Task: estimate the PBEsol result for tetragonal Sc<sub>3</sub>CoPt<sub>2</sub> in P4/mmm.
Answer: atomic volume 16 A^3/atom